Calculated properties

HSE06 on r²SCAN geometries predicts that an interstitial W in organosilicate glass (SiCOH) with a methyl-to-Si ratio of 1 (charge state +1, E<sub>F</sub> at midgap, averaged over the lowest-energy site of each cell) (remark: not checked against measurements; the glass is a bond-switching model) has a solution energy with a gas-phase W atom as reference of -2.14 eV.

PBEsol on r²SCAN geometries gives the point defect Be<sub>N</sub> in trigonal Nb<sub>2</sub>N (P-31m) (energetically preferred site among the inequivalent ones) (remark: not checked against measurements) a Be impurity formation energy, referenced to bulk Be and N<sub>2</sub> of 4.29 eV.

r²SCAN predicts that the point defect Ge<sub>Al</sub> in tetragonal Ru<sub>2</sub>Al<sub>3</sub> (I4/mmm) (energetically preferred site among the inequivalent ones) (remark: not checked against measurements) has a solution energy of Ge relative to bulk Ge and bulk Al of 0.63 eV.

PBEsol on r²SCAN geometries gives the point defect Pt<sub>Ti</sub> in hexagonal Ti<sub>3</sub>SiC<sub>2</sub> (P6<sub>3</sub>/mmc) (energetically preferred site among the inequivalent ones) (remark: not checked against measurements) a solution energy of Pt relative to bulk Pt and bulk Ti of 2.70 eV.

r²SCAN gives one additional Rh atom in an H-free amorphous SiOC network with 9% C (charge state -1, E<sub>F</sub> at midgap, averaged over the lowest-energy site of each cell) (remark: not checked against measurements; the glass is a bond-switching model) a solution energy with bulk rhodium as the reference state of 3.05 eV and a solution energy with a gas-phase Rh atom as reference of -2.35 eV.

r²SCAN gives Rh dissolved interstitially in a-SiCN:H with 21% H (charge state 0, averaged over the lowest-energy site in each cell) (remark: not checked against measurements; the glass is a bond-switching model; the guest binds to a flaw of the glass in some cells; the glass settled further in some cells) a solution energy with bulk rhodium as the reference state of 0.40 eV and a solution energy with a gas-phase Rh atom as reference of -5.01 eV.

HSE06 on r²SCAN geometries gives an interstitial Ir atom in Si-rich hydrogenated amorphous silicon nitride (a-SiN:H) containing 13 at.% H (charge state +3, E<sub>F</sub> at midgap, averaged over the lowest-energy site of each cell) (remark: not checked against measurements; the glass is a bond-switching model) a solution energy with a gas-phase Ir atom as reference of -3.15 eV.

r²SCAN gives C trapped at a vacancy of Hf in HfN (Fm-3m) (C next to 1 N, host N displaced off the lattice sites, including the vacancy's formation, C taken from diamond, removed Hf referred to the pure element) (remark: not checked against measurements) an E<sub>sol</sub> (no ZPE) of 4.61 eV.

r²SCAN gives the point defect Nb<sub>Si</sub> in cubic NiSi<sub>2</sub> (Fm-3m) (chemical potentials bounded by the elemental phases or spontaneous vacancy formation, competing compounds not considered) (remark: not checked against measurements) a Nb impurity formation energy in the Ni-rich limit, referenced to bulk Nb of 0.46 eV and a Nb impurity formation energy in the Si-rich limit, referenced to bulk Nb of 0.63 eV.

PBEsol on r²SCAN geometries gives the point defect Sc<sub>Mo</sub> in tetragonal MoSi<sub>2</sub> (I4/mmm) (remark: not checked against measurements; may not be converged with the cell's size) a solution energy of Sc relative to bulk Sc and bulk Mo of 1.59 eV.

PBEsol on r²SCAN geometries gives the point defect Zn<sub>Si</sub> in cubic Ni<sub>3</sub>Si (Pm-3m) (remark: not checked against measurements) a solution energy of Zn relative to bulk Zn and bulk Si of 1.57 eV.

r²SCAN+rVV10 on rescaled r²SCAN geometries gives Cl trapped at a vacancy of Si in hexagonal Pd<sub>2</sub>Si (P-62m) (most favorable of the nonequivalent Si sites, Cl in 9-fold Pd coordination, counting the cost of creating the vacancy, chemical potentials of Cl from gaseous Cl<sub>2</sub> and of Si from its elemental phase) (remark: not checked against measurements) an E<sub>sol</sub> (no ZPE) of 2.06 eV and a ZPE-corrected solution energy (ZPE from r2SCAN) of 2.08 eV.

PBEsol on r²SCAN geometries predicts that the point defect Na<sub>i</sub> in hexagonal TaN (P-62m) (remark: not checked against measurements; may not be converged with the cell's size) has an E<sub>sol</sub>(Na) vs. bulk Na of 9.67 eV.

PBEsol on r²SCAN geometries predicts that the point defect Si<sub>B</sub> in hexagonal NbB<sub>2</sub> (P6/mmm) (remark: not checked against measurements) has a solution energy of Si relative to bulk Si and bulk B of 3.08 eV.

r²SCAN predicts that La on Ni's site in NiSi (Pnma) (rich limits set by the pure elements or spontaneous vacancies, ignoring other compounds) (remark: not checked against measurements) has a La impurity formation energy in the Ni-rich limit, referenced to bulk La of 4.91 eV and a La impurity formation energy in the Si-rich limit, referenced to bulk La of 3.97 eV.

DD-PBE0 on r²SCAN geometries predicts that an extra Ni atom in organosilicate glass (SiCOH) with one methyl group to three Si (charge state +2, E<sub>F</sub> at midgap, averaged over the lowest-energy site of each cell) (remark: not checked against measurements; the glass is a bond-switching model) has a solution energy with a gas-phase Ni atom as reference of -0.76 eV.